DFT results

Within rev-vdW-DF2, the loss of one O atom from adsorbed HCOOH to the Rh(211) surface, leaving CHOH* and O* is found to have an O-C separation at the saddle point for the dissociating bond of 2.02 Å, a ν<sub>imag</sub> of the transition state (magnitude, slab frozen) of 329 cm^-1, a total net Bader charge of the adsorbed species in the TS geometry of -0.52 e and a ZPE(TS) − ZPE(reactant state) of -0.05 eV.
Within rev-vdW-DF2, the loss of one O atom from adsorbed CH<sub>2</sub>ICHO to the Ru(0001) surface, leaving CH<sub>2</sub>ICH* and O* (remark: further bonds break past the saddle) is found to have an O-C separation at the saddle point for the dissociating bond of 1.97 Å, a ν<sub>imag</sub> of the transition state (magnitude, slab frozen) of 362 cm^-1, a total net Bader charge of the adsorbed species in the TS geometry of -0.80 e and a ZPE(TS) − ZPE(reactant state) of -0.06 eV.
Within rev-vdW-DF2, the elementary step cyclo[CH(O)CH<sub>2</sub>CH<sub>2</sub>CHCHCH]* → 1,3-CHD* + O* over W(110) (chd: 1,3-cyclohexadiene) is found to have an O-C separation at the saddle point for the dissociating bond of 1.76 Å, a ν<sub>imag</sub> of the transition state (magnitude, slab frozen) of 359 cm^-1, a total net Bader charge of the adsorbed species in the TS geometry of -1.61 e and a ZPE(TS) − ZPE(reactant state) of -0.07 eV.
Within rev-vdW-DF2, the loss of one O atom from adsorbed OCHC(O)O to the Cu(111) surface, leaving CHC(O)O* and O* is found to have an O-C separation at the saddle point for the dissociating bond of 2.03 Å, a ν<sub>imag</sub> of the transition state (magnitude, slab frozen) of 354 cm^-1, a total net Bader charge of the adsorbed species in the TS geometry of -1.57 e and a ZPE(TS) − ZPE(reactant state) of -0.08 eV.